{"formula": "Sc4CSeS2", "sg": "P2/m, monoclinic", "xc": "r²SCAN", "mean distance from the Sc site to its 6 nearest neighbours [Å]": 2.591}
{"formula": "Sc3BiSeTe5", "sg": "Cm, monoclinic", "xc": "r2SCAN+rVV10", "mean distance from the Sc site to its 6 nearest neighbours [Å]": 2.905}
{"formula": "La3YSc4S12", "sg": "Pm", "xc": "r²SCAN", "mean distance from the Sc site to its 6 nearest neighbours [Å]": 2.566}
{"formula": "ordered Sc2S2Te0.5Se0.5", "sg": "C2/m, monoclinic", "xc": "HSE", "mean distance from the Sc site to its 6 nearest neighbours [Å]": 2.645}
{"formula": "Na2AcScSe4", "sg": "P2/m", "xc": "r²SCAN", "mean distance from the Sc site to its 6 nearest neighbours [Å]": 2.806}
{"formula": "BiSc3Se6", "sg": "Pm, monoclinic", "xc": "r2SCAN+D3(BJ)", "mean distance from the Sc site to its 6 nearest neighbours [Å]": 2.734}